Calculated properties

compound & functional & result \\
\hline
MoO(NH)Cl4* on the Mo/N-terminated β-Mo2N(001) surface & rev-vdW-DF2 & N-H bond length within the adsorbate 1.03 Å; Mo-O bond length within the adsorbate 2.17 Å \\
TiH(NH) adsorbed on TiN(100) exposing both N and Ti atoms & rev-vdW-DF2 & N-H bond length within the adsorbate 1.02 Å \\